DFT results

| compound | symmetry | theory | orbital moments (spins along b, Cu) [μB] | orbital moments (spins along b, Au) [μB] | orbital moments (spins along c, Cu) [μB] | orbital moments (spins along c, Au) [μB] |
|---|---|---|---|---|---|---|
| Pd₁₄CuAu | Amm2 | r2SCAN+SOC | 0.002 | 0.038 | 0.002 | 0.026 |